DFT results

r²SCAN run on Ru5Sn7 (space group I4mm) finished: bulk modulus (K) = 142 GPa
HSE run on Nb3Te4 (space group P63/m) finished: calculated band-gap energy = 0.00 eV; vs experiment: band gap 0 eV (Nb3Te4 type, a metal, no gap)
r²SCAN run on Ru3NbSi2 (space group P4/mmm, no. 123) finished: incompressibility = 269 GPa
r2SCAN+rVV10 run on CuCsCl3 (space group C2/m, no. 12) finished: μ_0M = 0.089 T